Within DFT (r2SCAN), a near-interface Ge dangling bond with three Ge back-bonds at GeO$_2$/Ge(001) (0.9 Å into the Ge from interface 1, total charge 0, reaction: among the atoms of Ge• + NH3, a step that breaks Ge-Ge and N-H and forms Ge-H and Ge-N) (remark: one path at one site in one model; a more direct path may be much lower; may include a change elsewhere in the stack; more than one step, with one saddle converged; not checked against measurements) is found to have a saddle-point energy relative to the neutral dangling bond and NH$_3$ at infinite separation of 1.84 eV.

Within LC-ωPBE, an As dangling bond (back-bonded to two Ga) near the Al$_2$O$_3$/As-terminated GaAs(001) interface (0.7 Å into the GaAs from interface 1, the upper As-terminated (001) face of GaAs against Al2O3, total charge 0, reaction: among the atoms of As• + NH3, a step that breaks As-As, Al-N and N-H and forms As-N, As-H and Al-N) (remark: one path at one site in one model; a more direct path may be much lower; the dangling bond's spin starts on another atom; more than one step, with one saddle converged; not checked against measurements) is found to have a saddle-point energy relative to the neutral dangling bond and NH$_3$ at infinite separation of 2.29 eV.